Simulation summary

| Compound | System | Theory | Result |
|---|---|---|---|
| reaction of MoCl4 with N2H4 to form Mo(NH2NH)Cl3 and HCl in the gas phase | - | ωB97X-D3(BJ) | new Mo–N bond length in the first product 1.92 Å; Mayer bond order between the newly bonded Mo and N atoms in the first product 1.45; q_Mo (Hirshfeld, product 1) 0.60 e; distance between the newly bonded H and Cl atoms in the second product 1.28 Å; Mayer bond order (MBO) of the newly formed H–Cl bond in the second product 0.99 |
| gaseous Mo(NCMe)2⁺ | sextet, cation of: bis(acetonitrile)molybdenum | ωB97X-D3(BJ) | Mo–N distance (center to ligand) 2.151 Å; bond angle ∠(N–Mo–N) 180 deg |
| gas-phase ligand exchange Mo(N(CH3)2)4 + Al(CH3)2Cl → Mo(N(CH3)2)3Cl + Al(N(CH3)2)(CH3)2 | - | ωB97X-D3(BJ) | length of the first reactant's molybdenum–nitrogen bond undergoing reaction 1.93 Å; Mayer bond order of the reacting Mo-N bond in the first reactant 0.96; Hirshfeld stockholder charge of the first reactant's molybdenum atom 0.64 e; length of the aluminum–chlorine bond that reacts in the second reactant 2.11 Å; Mayer's bond order for the reacting aluminum-chlorine bond in the second-listed reactant 1.14; Hirshfeld charge at the Al center of the second reactant 0.58 e |
| gaseous Mo(NtBu)2Br⁻ | singlet, anion of: bromobis(tert-butylimido)molybdenum | ωB97X-D3(BJ) | Mo–N distance (center to ligand) 1.741 Å; Mo–Br interatomic distance 2.525 Å; Br-Mo-N bond angle (min.) 123 deg; widest angle at molybdenum between Mo–Br and Mo–N bonds 124 deg; bond angle ∠(N–Mo–N) 113 deg |